{"formula": "freestanding (101)-oriented Hf0.5Zr0.5O2 thin film 8 cation layers thick, cut from the ferroelectric orthorhombic Pca2_1 phase", "case": "polar axis along c, alternating Hf and Zr planes, 3 H2O adsorbed on each surface and 1 H⁺ transferred from the positive to the negative surface per 37 Å² cell", "xc": "r²SCAN+rVV10", "remark": "not checked against measurements", "expansion (+) or contraction (−) of the 7–8 cation layer spacing relative to bulk (numbering starts at the face the polarization points toward) [%]": -1.8}